Calculated properties

Calculations on Cr₃Rh₃S₈ in P1̄, No. 2 with r2SCAN meta-GGA yield a maximum ρλ over the transport axes of 108 ×10⁻¹⁶ Ω m².
With r2SCAN meta-GGA, we obtain for Mg5Pt4In in P4/mmm a maximum ρλ over the transport axes of 14.2 ×10⁻¹⁶ Ω m².
Calculations on CaPdIn in P6̄2m, No. 189 with r2SCAN meta-GGA yield a maximum ρλ over the transport axes of 15.6 ×10⁻¹⁶ Ω m².
With r2SCAN meta-GGA, we obtain for CaYRh₄Ge₄ in P4/mmm, No. 123 a maximum ρλ over the transport axes of 19.8 ×10⁻¹⁶ Ω m².
With r2SCAN meta-GGA, we obtain for SrIrO₃ in R3̄c, No. 167 a maximum ρλ over the transport axes of 29.3 ×10⁻¹⁶ Ω m² and a current spin polarisation P of -99 %.
With r2SCAN meta-GGA, we obtain for Ta₁₂W in R3̄m, No. 166 a maximum ρλ over the transport axes of 27.5 ×10⁻¹⁶ Ω m².
With r2SCAN meta-GGA, we obtain for Zr₂Zn₂Ga in Cmmm, No. 65 a maximum ρλ over the transport axes of 23.1 ×10⁻¹⁶ Ω m².
With r2SCAN meta-GGA, we obtain for ScZrS₂ in R3m, No. 160 a maximum ρλ over the transport axes of 18.1 ×10⁻¹⁶ Ω m².
Calculations on CaIrIn in Pnma, No. 62 with r2SCAN meta-GGA yield a maximum ρλ over the transport axes of 19.8 ×10⁻¹⁶ Ω m².
Calculations on TiCrGaC in P6₃mc, No. 186 with r2SCAN meta-GGA yield a maximum ρλ over the transport axes of 68.6 ×10⁻¹⁶ Ω m².
Calculations on Ba₂Mg₄InSn₃ in P4̄m2, No. 115 with r2SCAN meta-GGA yield a maximum ρλ over the transport axes of 257 ×10⁻¹⁶ Ω m².
Calculations on BaPd₄Zn₈ in I4/mmm, No. 139 with r2SCAN meta-GGA yield a maximum ρλ over the transport axes of 25.5 ×10⁻¹⁶ Ω m².